DFT results

Formula & Symmetry & Case & Functional & Remark & Surface energy γ [J m⁻²] \\
\hline
SrAg2GeS4 & Pmn2_1 & (110)-oriented surface, 10.6 Å film & SevenNet-l3i5 (machine-learned potential) & - & 0.2 \\
SrZnBiSb & I4/mmm & (100)-oriented surface, 4.5 Å film & r²SCAN & - & 0.5 \\
Rh3Ga & Pm-3m & (111)-oriented surface, 6.6 Å film & HSE12s & doubtful: it includes the strain energy of another functional's geometry & 1.6 \\
ScIrGa2 & Cmcm & (110)-oriented surface, 7.7 Å film & rMS-RPBEl & doubtful: it includes the strain energy of another functional's geometry & 1.8 \\